DFT results

Formula & Space group & Theory & Result \\
\hline
SrMg(BF4)F3 & P21/m & r2SCAN+rVV10 & E_form -3.69 eV atom⁻¹ \\
CaPtBe2 & R-3m, no. 166 & DFT-r2SCAN & volume 15.5 Å³/atom \\